Simulation summary

Crystal & Space group & Case & Method & Remark & Result \\
\hline
amorphous Ta$_3$N$_5$ with one added Ni atom & - & mean over cells' lowest sites & HSE06 on r²SCAN geometries & not checked against measurements; a learned potential made the glass; charge or spin leaves the guest in some cells; an electronic state is unsure & (+/0) defect level above the top of the valence band 1.83 eV \\
OH on S's site in free-standing monolayer SnS (puckered) & - & - & HSE06 & the defect holds the carrier little better than the perfect sheet does; an unsure charge correction; such values missed their lab check & (-/2-) defect level above the top of the valence band 2.64 eV; (-/2-) defect level below the bottom of the conduction band -0.41 eV; ε(-1/-2) − E$_{vac}$ -2.57 eV \\
WO$_3$ & #14 & $\mathrm{N_{O}}$, on the 4e site with 2 W neighbours at a mean 1.97 Å & r²SCAN with HSE06 band edges + a polaron self-interaction correction & an unsure finite-size correction; the host's gap is unsure; this method missed its lab check & (5+/4+) defect level above the top of the valence band 1.48 eV; (5+/4+) defect level below the bottom of the conduction band 1.62 eV \\
m-ZrO$_2$ & - & $\mathrm{As_{O}}$, on the O site with 3 Zr neighbours at a mean 2.09 Å, net spin 0 μB at charge +7 and 1 μB at charge +6 & HISS & it has rearranged away from the named sites; one charge is never the lowest (negative U); an unsure charge correction; this method missed its lab check & (7+/6+) defect level above the top of the valence band 3.08 eV; (7+/6+) defect level below the bottom of the conduction band 3.06 eV \\
3R-MoS2 & R3m & Pd on Mo's site & HSE06 & less sure for a partly filled d or f shell; a charge may not be stable; a lower state may be missing & (-/2-) defect level above the top of the valence band 1.14 eV; (-/2-) defect level below the bottom of the conduction band 0.16 eV \\
bixbyite In$_2$O$_3$ & - & $\mathrm{Te_{O}}$, net spin 1 μB at charge +5 and 0 μB at charge +4 & HISS & one charge is never the lowest (negative U); it has rearranged away from the named sites; an unsure charge correction; this method missed its lab check & (5+/4+) defect level above the top of the valence band 0.96 eV; (5+/4+) defect level below the bottom of the conduction band 2.59 eV \\
ordered Ga$_{0.75}$Al$_{0.25}$P & #215 & $\mathrm{C_{Ga}}$, an ordered alloy & r²SCAN with HSE06 band edges & a charge may not be stable; this method missed its lab check & (+/0) defect level above the top of the valence band 1.39 eV; (+/0) defect level below the bottom of the conduction band 0.90 eV; (0/-) defect level above the top of the valence band 1.53 eV; (0/-) defect level below the bottom of the conduction band 0.75 eV \\
Si2N2O & Cmc21 & F on O's site, net spin 0 μB at charge +1 and 1 μB at charge 0 & r2SCAN & one charge is never the lowest (negative U); this method missed its lab check & (+/0) defect level above the top of the valence band 3.78 eV; (+/0) defect level below the bottom of the conduction band 1.84 eV \\
cubic Y$_2$O$_3$ & #206 & $\mathrm{Ge_{Y}}$, on the Y site with 6 O neighbours at a mean 2.28 Å, net spin 0 μB at charge +1 and 1 μB at charge 0 & HSE06 & one charge is never the lowest (negative U) & (+/0) defect level above the top of the valence band 4.26 eV; (+/0) defect level below the bottom of the conduction band 1.39 eV \\
luzonite Ga3AlAs4 & P-43m & Pd on Al's site, an ordered alloy & HSE06 & less sure for a partly filled d or f shell & (+/0) defect level above the top of the valence band 0.23 eV; (+/0) defect level below the bottom of the conduction band 1.45 eV; (0/-) defect level above the top of the valence band 0.70 eV; (0/-) defect level below the bottom of the conduction band 0.98 eV; (-/2-) defect level above the top of the valence band 1.23 eV; (-/2-) defect level below the bottom of the conduction band 0.44 eV \\
wurtzite AlN & P63mc & Si on Al's site next to a vacancy of N, net spin 1 μB at charge -1 and 0 μB at charge -2, in a metastable form at charge -2 & HISS & one charge is never the lowest (negative U); this method missed its lab check & (-/2-) defect level above the top of the valence band 6.00 eV; (-/2-) defect level below the bottom of the conduction band 0.62 eV \\
tetragonal BaTiO3 & P4mm & Ca on Ti's site & DD-RSH-CAM & the perfect host is probably unstable at 0 K; a charge may not be stable; set by a bond between the host's own atoms, which hardly bind the guest & (0/-) defect level above the top of the valence band 1.04 eV; (0/-) defect level below the bottom of the conduction band 3.27 eV \\
Zr_Se in free-standing monolayer 2H-WSe$_2$ & - & - & r²SCAN+rVV10 & such values missed their lab check & (+/0) defect level above the top of the valence band 0.00 eV; (+/0) defect level below the bottom of the conduction band 1.70 eV; ε(+1/0) − E$_{vac}$ -5.34 eV \\
ordered Mg$_{0.75}$Cd$_{0.25}$Te & #215 & $\mathrm{Ru_{Cd}}$, an ordered alloy & r²SCAN+rVV10 with HSE06 band edges & spin-orbit coupling matters here, and is left out; less sure for a partly filled d or f shell; the host's gap may be too narrow & (2+/+) defect level above the top of the valence band 0.44 eV; (2+/+) defect level below the bottom of the conduction band 2.32 eV; (+/0) defect level above the top of the valence band 0.87 eV; (+/0) defect level below the bottom of the conduction band 1.88 eV; (0/-) defect level above the top of the valence band 1.84 eV; (0/-) defect level below the bottom of the conduction band 0.92 eV \\
As$_2$Se$_3$ & #12 & $\mathrm{B_{Se}}$, on the 4i site with 3 As neighbours at a mean 2.64 Å & r²SCAN+rVV10 with HSE06 band edges & a charge may not be stable; a lower state may be missing; this method missed its lab check & (3+/+) defect level above the top of the valence band 0.27 eV; (3+/+) defect level below the bottom of the conduction band 0.79 eV \\
BiSbTe$_3$ & #10 & $\mathrm{As_{i}}$, an ordered alloy & r²SCAN+rVV10 with HSE06 band edges & an unsure finite-size correction; a lower state may be missing; spin-orbit coupling matters here, and is left out; this method missed its lab check & (3+/-) defect level above the top of the valence band 0.32 eV; (3+/-) defect level below the bottom of the conduction band 0.29 eV \\
diamond cubic Si & #227 & $\mathrm{Al_{Si}}$–$\mathrm{Si_{i}}$ center, net spin 1 μB at charge +2 and 0 μB at charge +1 & HISS & it has rearranged away from the named sites; this method missed its lab check & (2+/+) defect level above the top of the valence band 0.41 eV; (2+/+) defect level below the bottom of the conduction band 1.01 eV \\
4H-SiC & #186 & $\mathrm{Mg_{Si}}$–$\mathrm{V_{C}}$ center, in its lowest form at each charge & DD-r²SCAN & its two charges lie on unlike sites or axes; not checked against measurements & (+/0) defect level above the top of the valence band 0.52 eV; rate of change with pressure of E$_T$ − E$_V$ for the (+1/0) level 0 meV/GPa; pressure coefficient of the energy separation from the (+1/0) level up to the CBM 3 meV/GPa \\
inverse spinel Zn$_2$SnO$_4$ & #91 & $\mathrm{Co_{i}}$ & r²SCAN with HSE06 band edges & a lower state may be missing; less sure for a partly filled d or f shell; a charge may not be stable; an unsure finite-size correction; the carriers may be the host's own; the host's gap may be too narrow; the guest may have taken a host atom's site & (4+/3+) defect level above the top of the valence band 0.21 eV; (4+/3+) defect level below the bottom of the conduction band 3.06 eV \\
stibnite Sb$_2$S$_3$ & #62 & $\mathrm{Pt_{i}}$ & G0W0@r²SCAN + r²SCAN+rVV10 relaxation energies & a lower state may be missing; spin-orbit coupling matters here, and is left out; less sure for a partly filled d or f shell; not converged with the cell's size; not checked against measurements & (4+/0) defect level above the top of the valence band 0.65 eV \\
alpha-Al$_2$O$_3$ & - & $\mathrm{Ge_{Al}}$–$\mathrm{La_{Al}}$ center, in its lowest form at each charge & HSE06 & not checked against measurements & (2+/+) defect level above the top of the valence band 0.50 eV; rate of change with pressure of E$_T$ − E$_V$ for the (+2/+1) level -7 meV/GPa; pressure coefficient of the energy separation from the (+2/+1) level up to the CBM 58 meV/GPa \\
wurtzite GaN & - & $\mathrm{P_{N}}$–$\mathrm{Ga_{i}}$ center, net spin 0 μB at charge +3 and 1 μB at charge +2, in a metastable form at charge +2 & HSE06 & one charge is never the lowest (negative U) & (3+/2+) defect level above the top of the valence band 2.24 eV; (3+/2+) defect level below the bottom of the conduction band 0.97 eV \\
ordered In$_{0.75}$Al$_{0.25}$As & #215 & $\mathrm{Nb_{Al}}$, an ordered alloy & r²SCAN+rVV10 with HSE06 band edges & spin-orbit coupling matters here, and is left out; less sure for a partly filled d or f shell & (+/0) defect level above the top of the valence band 0.57 eV; (+/0) defect level below the bottom of the conduction band 0.47 eV \\
zincblende ZnS & #216 & $\mathrm{V_{S}}$, net spin 0 μB at charge 0 and 1 μB at charge -1 & HISS & this method missed its lab check & (0/-) defect level above the top of the valence band 3.51 eV; (0/-) defect level below the bottom of the conduction band 0.41 eV \\
P_Cl substitutional defect in freestanding single-layer β-ZrNCl & - & - & r²SCAN+rVV10 & such values missed their lab check & (2+/+) defect level above the top of the valence band -0.06 eV; (2+/+) defect level below the bottom of the conduction band 2.25 eV; ε(+2/+1) − E$_{vac}$ -7.00 eV; (+/0) defect level above the top of the valence band 1.09 eV; (+/0) defect level below the bottom of the conduction band 1.10 eV; ε(+1/0) − E$_{vac}$ -5.86 eV \\
YAl$_3$N$_4$ & #8 & $\mathrm{Ba_{Al}}$, an ordered alloy, on the 2a site with 4 N neighbours at a mean 1.96 Å & r²SCAN with HSE06 band edges + a polaron self-interaction correction & the host's gap may be too narrow; this method missed its lab check & (0/-) defect level above the top of the valence band 0.69 eV; (0/-) defect level below the bottom of the conduction band 3.02 eV \\
hexagonal InN & - & $\mathrm{Br_{N}}$ & HSE06 + a hydrogenic model with r²SCAN's band mass & an unsure finite-size correction; this method missed its lab check & (2+/+) defect level above the top of the valence band 0.66 eV; (2+/+) defect level below the bottom of the conduction band 0.02 eV; (+/0) defect level above the top of the valence band 0.68 eV; (+/0) defect level below the bottom of the conduction band 0.00 eV \\
ferroelectric LiNbO$_3$ & - & $\mathrm{Au_{i}}$ & G0W0@r²SCAN + r²SCAN relaxation energies & a lower state may be missing; spin-orbit coupling matters here, and is left out; less sure for a partly filled d or f shell; the host's gap is unsure; the guest may have taken a host atom's site; not converged with the cell's size; not checked against measurements & (3+/+) defect level above the top of the valence band 2.33 eV \\
substitutional Si on the S site in freestanding 1T-PtS$_2$ monolayer & - & - & r²SCAN+rVV10 & the same atoms are lower as another defect; such values missed their lab check & (+/0) defect level above the top of the valence band -0.07 eV; (+/0) defect level below the bottom of the conduction band 2.13 eV; ε(+1/0) − E$_{vac}$ -6.75 eV; (0/-) defect level above the top of the valence band 1.66 eV; (0/-) defect level below the bottom of the conduction band 0.40 eV; ε(0/-1) − E$_{vac}$ -5.02 eV \\
hexagonal CdSe & - & $\mathrm{Pd_{Cd}}$ & r²SCAN+rVV10 with HSE06 band edges & spin-orbit coupling matters here, and is left out; less sure for a partly filled d or f shell & (+/0) defect level above the top of the valence band 0.45 eV; (+/0) defect level below the bottom of the conduction band 1.13 eV; (0/-) defect level above the top of the valence band 1.28 eV; (0/-) defect level below the bottom of the conduction band 0.30 eV \\
α-SnO & - & $\mathrm{V_{O}}$, net spin 0 μB at charge +2 and 1 μB at charge +1 & r2SCAN & one charge is never the lowest (negative U); this method missed its lab check & (2+/+) defect level above the top of the valence band 0.10 eV; (2+/+) defect level below the bottom of the conduction band 0.26 eV \\
C & Fd-3m & O on C's site next to S on C's site, in its lowest form at each charge & DD-r²SCAN & - & (2+/+) defect level above the top of the valence band 1.27 eV; rate of change with pressure of E$_T$ − E$_V$ for the (+2/+1) level 8 meV/GPa; pressure coefficient of the energy separation from the (+2/+1) level up to the CBM -3 meV/GPa \\